First-principles data

vdW-DF2 predicts that trimethylgallium, Ga(CH3)3, on bare Re(0001) (molecularly adsorbed at 0.95 per nm²) (remark: at best metastable, as a reacted form is lower in r2SCAN+rVV10) has a shortest bond from adsorbate Ga to surface Re of 2.90 Å.